Simulation summary

Crystal; Space group; Case; Theory; Remark; Result
H on O's site in a stack of monoclinic HfO2(001) between Ti3AlC(001) electrodes; -; 1.6 Å from the electrode's outer plane at interface 1, at a site bonded to 2 Hf + 1 Ti, 7.5×10¹³ per cm²; LAK; "one site in one model; far spins add noise; not checked against measurements"; formation energy at the electrode's Fermi level (against H2 molecules and O2 molecules) 4.45 eV
Ni4ScAs2; P42/mnm, #136; r²SCAN geometry; r2SCAN + spin-orbit coupling + Boltzmann transport with a constant mean free path; not checked against measurements; "transverse orbital magnetoresistance Δρ/ρ (averaged over three axes, with field times mean free path at 100 T nm) 3.5 %; transverse orbital magnetoresistance Δρ/ρ (averaged over three axes, with field times mean free path at 1000 T nm) 62 %; longitudinal orbital magnetoresistance Δρ/ρ (averaged over three axes, with field times mean free path at 100 T nm) 1.3 %; longitudinal orbital magnetoresistance Δρ/ρ (averaged over three axes, with field times mean free path at 1000 T nm) 16 %"
bare W(110); -; "HfCl4 adsorbed on a full inhibitor layer of iodoethane (bound by EtI → C2H4* + I* + ½ H2; 2.7 per nm²), less one molecule per cell,, 1.48 nm² cell, gas at 10 Pa"; transition-state theory on rev-vdW-DF2//r2SCAN+rVV10; "not checked against measurements; the inhibitors move aside, over an unknown barrier; the reference layer relaxed to a lower form; with estimated vibrations"; log10 of the equilibrium fractional coverage by the intact molecule, ignoring reactions (250 °C) 0.0
isolated neutral Cl–Cd atom pair; -; lowest state found, E(AB) − E(A) − E(B); scalar-relativistic PBE0; "not checked against measurements; the basis may hold a barely bound electron too tightly"; interaction energy (0.45 Å apart) 1997.2 eV
the gas-phase reaction Zn(C2H5)F → ZnHF + C2H4; -; -; transition-state theory on ωB97M-V//PBE0-D3(BJ) with Lindemann falloff; this method missed its lab check on main-group rates; log10 of the rate constant in s⁻¹ (300 °C, in 100 Pa of N2) -8.2
CH3C(CH2)(CH3)N adsorbed on Si-terminated tetragonal WSi2(112); -; -; optB88-vdW//rev-vdW-DF2; the same calculation in rev-vdW-DF2 missed its lab check; formation energy (against CH4(g), NH3(g) and H2(g)) 1.70 eV
low-density amorphous structure of InGaZnO4 at 4.75 grams per cubic centimetre; -; "In atom (bonded to 5 O; 3.60 Å from the defect) at an O vacancy (charge 0; the missing O was bonded to 2 Ga and 1 Zn; nearest metals Ga at 2.1 Å, Ga at 2.4 Å, Zn at 2.6 Å, In at 3.6 Å and In at 3.6 Å)"; HSE06 on r2SCAN geometries; "such values missed their lab check, which had only other elements; a learned potential made the glass"; quadrupole coupling C_Q of ¹¹⁵In 301 MHz
sinoite (disilicon dinitride oxide); -; vacancy on the silicon sublattice, total spin moment of 1 μB in the -1 charge state and 0 μB in the -2 charge state, with a metastable structure in the -1 charge state; r2SCAN; "one charge is never the lowest (negative U); such values missed their lab check"; "relaxation energy (charge -1, from the geometry of charge -2) 0.58 eV; Huang Rhys factor (charge -1, from the geometry of charge -2) 8.0; effective phonon energy (charge -1, along the -1/-2 configuration coordinate) 55 meV; relaxation energy (charge -2, from the geometry of charge -1) 1.08 eV; Huang Rhys factor (charge -2, from the geometry of charge -1) 15; effective phonon energy (charge -2, along the -1/-2 configuration coordinate) 63 meV"
step in which adsorbed CH2CHCH2 and adsorbed O react to give adsorbed CH2CHCH and adsorbed OH on Ru(0001); -; -; r2SCAN+rVV10//rev-vdW-DF2; not checked against measurements; reaction energy (each species adsorbed separately) 0.41 eV
gas-phase ion-pair formation e⁻ + ZrF3(NMe2) → ZrF2(NMe2)⁺ + F⁻ + e⁻; -; -; PBE0-D3(BJ)//ωB97X-D3(BJ); not checked against measurements; thermochemical threshold energy at 0 K 9.95 eV
hydroxylated low-cristobalite SiO2(101) with 4.9 non-geminal silanols per nm²; -; "etch step (*NH)2(*O)SiF + H(g) → (*NH)(*O)SiHF + *NH• (H• breaking the Si-N back bond, from the Si side; NH in place of two of the site's O neighbours), A = 1.63 nm² per surface cell"; r2SCAN+rVV10; not checked against measurements; adsorption energy before reaction (negative if bound) -0.09 eV
single Si adatom on the Co(0001) surface; -; -; transition-state theory on r2SCAN+rVV10 with RPBE's prefactor; this method missed its lab check on barriers; "rate per path of hopping in the easiest direction (25 °C) 6.3e+10 s⁻¹; rate per path of hopping in the easiest direction (100 °C) 1.4e+11 s⁻¹"
surface-hydroxylated α-Al2O3(0001) with bridge-bonded OH at an areal density of 15.3 nm⁻²; -; "band of the O-H stretch of OH bonded to two Al (mixed with the O-H stretch of weakly hydrogen-bonded OH bonded to two Al; one mode per cell) at the reacting site after the step O-H* + SiH2Cl2 → O-SiH2Cl* + HCl, A_cell = 1.4 nm²"; rev-vdW-DF2; the product may have lower forms; mean length of the stretching bonds 0.970 Å
P42/nmc ZrO2 containing 6.25 cation% Mo and compensating cation vacancies on 3.12% of the cation sites; -; stress-free, Zr29Mo2O64 SQS supercell, one configuration; PBEsol; "the same calculation in r2SCAN+rVV10 missed its lab check; the tetragonal cell is distorted, and is tetragonal only on average"; "mean static permittivity (at fixed strain) 42.2; lowest principal static permittivity (at fixed strain) 25.6; middle principal static permittivity (at fixed strain) 48.3; highest principal static permittivity (at fixed strain) 52.8"
clean Pt(111) vs. amorphous HfO2 with 6.7 OH/nm²; -; "initial uptake of tetrakis(dimethylamido)hafnium after the inhibitor 3-hexyne (100 Pa; a full layer wherever it stays), 10 Pa precursor partial pressure"; transition-state theory on r2SCAN+rVV10 (no better than guessing on published processes); "this method missed its lab check on sticking probabilities; first steps on ideal surfaces, not a film's selectivity; one patch of a glass that a learned potential made; this approach missed its lab check on selectivity; uptake on Pt(111) is rough"; "log10 of the uptake rate on Pt(111) over that on HfO2 (150 °C) -16.9; log10 of the uptake rate on Pt(111) over that on HfO2 (250 °C) -15.6; log10 of the uptake rate on Pt(111) over that on HfO2 (350 °C) -14.7"
Al(acac)Cl2* → AlCl2* + acac* on the Al/Ir-terminated IrAl(110) surface; -; acac: acetylacetonate; r2SCAN+rVV10//rev-vdW-DF2; the same calculation in rev-vdW-DF2 missed its lab check; "activation barrier from the adsorbed reactant 1.04 eV; energy of the transition state relative to the gas-phase reactant -1.11 eV"
gas-phase ion-pair formation e⁻ + BMe2(CH2tBu) → BMe(CH2tBu)⁺ + CH3⁻ + e⁻; -; -; PBE0-D3(BJ)//ωB97X-D3(BJ); not checked against measurements; thermochemical threshold energy at 0 K 10.04 eV
Si on Al's site in a stack of amorphous Al2O3 between Mo(110) electrodes; -; 3.1 Å from the electrode's outer plane at interface 1, in the amorphous Al2O3, at a site bonded to 4 O, 8.9×10¹³ per cm²; HSE06; "one site in one model; a hybrid's energy for a metal is a doubtful reference; not checked against measurements"; formation energy at the electrode's Fermi level (against Si and fcc Al) 1.41 eV
diamond cubic elemental silicon; Fd-3m, #227; interstitial gold, charge 0, spin 1/2, about Td symmetry, nucleus: Si with 4 Si at 2.35 to 2.36 Å, 9.74 Å from the atom with the most spin, mean of 12 alike; HSE06; "this charge is never the stable one; probably depends on the cell's size; the isotropic part lacks core polarization"; "isotropic ²⁹Si hyperfine coupling a -3.49 MHz; axial ²⁹Si hyperfine coupling b (A∥ = a + 2b) -0.29 MHz"
surface reaction TiH(CH3)Cl2* + H* → Ti(CH3)Cl2* + H2* on the Al-terminated Al3Ti(110) surface; -; -; harmonic transition-state theory on rev-vdW-DF2; "this method missed its lab check on barriers; the saddle is only one stage's, and another may be higher; DFT didn't follow the whole path"; "log10 of the forward rate constant in s⁻¹ (200 °C, per site at unit coverages) 3.5; log10 of the forward rate constant in s⁻¹ (300 °C, per site at unit coverages) 5.2; log10 of the forward rate constant in s⁻¹ (400 °C, per site at unit coverages) 6.5; log10 of the backward rate constant in s⁻¹ (300 °C, per site at unit coverages) 6.8"
bulk MgCl2; R-3m; etch reaction MgCl2(s) + pyridine(g) → MgCl2(py)(g) (py = pyridine); ωB97M-V//r2SCAN+rVV10; only r2SCAN+rVV10 has a lab check's verdict; overall reaction energy per atom removed 1.21 eV
a-HfO2 with a surface OH coverage of 6.7 per nm²; -; "reaction O-H* + HfCl4 → O-HfCl3* + HCl at a full inhibitor layer of butylphosphonic acid (bound by BuPO3H2 + OH* → PC4H10O3* + H2O; 3.3 per nm²), less one molecule per cell,, supercell area 1.19 nm², p_gas = 10 Pa"; transition-state theory on HSE06-D3(BJ)//r2SCAN+rVV10; "not checked against measurements; an unconfirmed saddle; one patch of a glass that a learned potential made; with estimated vibrations"; "log10 of the net rate per site in s⁻¹, ignoring competing reactions (150 °C) 4.2; log10 of the net rate per site in s⁻¹, ignoring competing reactions (250 °C) 4.1; log10 of the net rate per site in s⁻¹, ignoring competing reactions (350 °C) 4.1"
the reactant complex of the gas-phase ligand exchange Cu(P(CH3)3)(acac) + AlH3 → CuH(P(CH3)3) + AlH2(acac); -; "singlet; acac: acetylacetonate"; PBE0-D3(BJ)//ωB97X-D3(BJ); not checked against measurements; enthalpy at 298 K relative to the separated reactants -149.7 kJ/mol
a-InGaO (In:Ga = 1:2); -; "Ga atom (bonded to 4 O; 3.72 Å from the defect) at an O vacancy (charge 0; the missing O was bonded to 1 In and 2 Ga; nearest metals Ga at 1.4 Å, Ga at 2.0 Å, In at 2.1 Å, Ga at 3.4 Å and Ga at 3.4 Å)"; r2SCAN; "not checked against measurements; a learned potential made the glass; with the core hole its sign may differ"; "initial-state Ga 1s binding-energy shift (relative to its element's mean in the defect-free film) 0.03 eV; initial-state Ga 1s binding-energy shift (relative to the same atom without the defect) -0.07 eV"
one Sn atom filling a single Ni vacancy 2.1 Å beneath the Al/Ni-terminated (110) facet of NiAl; -; -; rev-vdW-DF2; "this method missed its lab check on pure metals; metastable, as a structure with a displaced host atom lies over 1 eV lower"; "substitution energy (Sn taken from solid α-Sn, Ni returned to ferromagnetic solid Ni) 2.83 eV; segregation energy (from the like site 4.2 Å deep, negative if this site is favored) -0.80 eV"
the first intermediate in the aqueous cleavage of the Si-N bond of Si(NHSiH3)2(NH2)-NH2 (a cluster model of silicon nitride) by HF2⁻; -; "3 further explicit waters, etchant at 1 mol/L, associative path; at this point: adduct"; B3LYP-D4/C-PCM; -; "Si-N distance (bond to the leaving group) 1.748 Å; Si-F distance (new bond) 1.741 Å; angle between the new bond and the bond to the leaving group 92 degrees"
CH3CHO on Ni-terminated delta-Ni2Si(100) (axes b < a < c); -; -; rev-vdW-DF2; -; "zero-point energy change on adsorption 0.04 eV; net Bader charge on the adsorbate -0.05 e; work function change on adsorption (one adsorbate per 1.05 nm²) -0.89 eV; highest harmonic wavenumber of the adsorbate 3048 cm-1"
wurtzite aluminium nitride; -; interstitial zinc, q = +2; PBEsol (partly with r2SCAN force constants) + T-matrix; "not checked against measurements; the defect's scattering is probably a little low; a weak resonance can come from the cell's size"; resonant phonon-scattering frequency 2.8 THz
loss of one Br atom from adsorbed Al(C2H5)Br to the Al/Sc-terminated Al3Sc(111) surface, leaving Al(C2H5)* and Br*; -; -; RPBE//rev-vdW-DF2; this method puts whole depositions too far uphill; reaction energy (each species adsorbed separately) -0.02 eV
β-trisilicon tetranitride; -; interstitial silver, M_tot = 1 μ_B at q = 0, M_tot = 0 μ_B at q = -1; DD-r2SCAN; such barriers missed their lab check, and real ones can be far lower; "classical capture barrier from the configuration-coordinate curves (electron capture at charge 0) 0.27 eV; Marcus capture barrier (electron capture at charge 0) 0.08 eV"
IrO(CH2CHCHCH2) adsorbed on Ir(211); -; -; rev-vdW-DF2; -; "shortest bond from adsorbate Ir to surface Ir 2.62 Å; shortest bond from adsorbate C to surface Ir 2.10 Å; shortest bond from adsorbate O to surface Ir 1.91 Å; longest Ir-C bond length within the adsorbate 2.17 Å; longest C-C bond length within the adsorbate 1.49 Å; Ir-O bond length within the adsorbate 1.98 Å"
N2 adsorbed on Mo(110) precovered with 7.1 NH per nm²; -; 1.12 nm² cell; rev-vdW-DF2; "this method missed its lab check on clean surfaces; the layer has a lower arrangement that the search missed; the search may have missed a lower arrangement of the layer"; "adsorption energy (negative if bound) -1.11 eV; change in adsorption energy from the clean surface (positive if weaker) 0.50 eV"